VNbO4 (vanadium niobium oxide) (space group Pc) | HSEsol | net magnetic moment 0.3 μB per atom
CoNiGe (cobalt nickel germanide) (space group P3m1) | LDA | net magnetic moment 0.0 μB per atom
Mo3FeN4 (space group P2/m), -3% uniaxial strain along [010] | RPBE | net magnetic moment 0.4 μB per atom
MnCrP2 (manganese chromium phosphide) (space group P-3m1) | PBE | net magnetic moment 0.3 μB per atom
K2AgCoF6 (potassium silver cobalt fluoride) (space group Fm-3m), (001) biaxial strain, ε = +0.5% | PBEsol (remark: doubtful: the cell may not be fully relaxed) | net magnetic moment 0.3 μB per atom
V3CrO6F2 (space group Amm2) | PBE+U | net magnetic moment 0.6 μB per atom
NbTiV2O8 (niobium titanium vanadium oxide) (space group Pm) | PBE | net magnetic moment 0.2 μB per atom
Fe-Co compound FeCo (space group P-6m2), using the FePd cell parameters | PW91 | net magnetic moment 2.3 μB per atom [measured: unstrained FeCo (CuZn type, Pm-3m): saturation moment per atom = 2.35 μB (0 K, ordered state)]
Bi2RuScO6 (space group R3), on the lattice of Bi2RuFeO6 | LDA | net magnetic moment 0.1 μB per atom
Pt-Fe compound Pt3Fe (space group Pm-3m), using the Ni3Fe cell parameters | LDA (VWN) | net magnetic moment 0.7 μB per atom [measured: unstrained Pt3Fe (disordered fcc, Fm-3m): saturation moment per atom = 1 μB (disordered by cold working, low temperature)]
Ni-Ag compound NiAg (space group R-3m) | r2SCAN | net magnetic moment 0.2 μB per atom
CsVBr3 (cesium vanadium bromide) (space group P63/mmc), (10-10) biaxial strain, ε = +1.5% | HSE06+D3(BJ) (remark: not the ground state) | net magnetic moment 0.6 μB per atom
MgMnO2 (magnesium manganese oxide) (space group P3m1) | PBE (remark: not the ground state) | net magnetic moment 1.2 μB per atom
KCoF3 (potassium cobalt fluoride) (space group P4/mmm), pressurized to 6 GPa | SCAN | net magnetic moment 0.0 μB per atom
WMo2ReS8 (tungsten molybdenum rhenium sulfide) (space group P3m1) | PBE+D3(BJ) | net magnetic moment 0.0 μB per atom
Co-Ir-Ni-Cu compound Co2Ir2NiCu3 (space group P1), (001) biaxial strain, ε = -0.8% | PBE | net magnetic moment 0.5 μB per atom
ordered FeSn0.5Si0.5 (space group P-6m2), pressurized to 6 GPa | PBE | net magnetic moment 0.6 μB per atom
GdNi3B (gadolinium nickel boride) (space group Pm-3m) | revPBE | net magnetic moment 1.5 μB per atom
Fe-Pd compound FePd (space group R-3m), pressurized to 1.5 GPa | LDA | net magnetic moment 1.6 μB per atom [measured: FePd (disordered fcc, Fm-3m) at ambient pressure: saturation moment per atom = 1.5 μB (298 K, atomically disordered)]
MnB2VO6 (space group R-3), +2.25% shear deformation between [11-20] and [1-100] | vdW-DF-C09 | net magnetic moment 0.6 μB per atom
Co3Hf3Ge2Si (space group P-62m) | PBE (remark: doubtful) | net magnetic moment 0.1 μB per atom
Cs6Mn2O5 (cesium manganese oxide) (space group P42/mnm) | PBE+U | net magnetic moment 0.0 μB per atom
Sr2InCrO5 (strontium indium chromium oxide) (space group Ima2) | PBE+U | net magnetic moment 0.0 μB per atom
Sr3VMnO8 (strontium vanadium manganese oxide) (space group R3m), (0001)-plane biaxial strain: +3%, cell clamped out of plane | LDA+U | net magnetic moment 0.2 μB per atom